Calculated properties

Compound	Case	Method	Remark	Length of the new Cl-Si bond in the product [Å]
amorphous SiO2 with 4.1 F/nm²	ligand transfer F* + SOCl2 → Cl* + SOFCl, which hands Cl to a top Si atom (originally bonded to 3 O and 1 F), 1.45 nm² surface cell	r²SCAN+rVV10	one patch of a glass that a learned potential made; the surface is metastable, as it has a lower form	2.01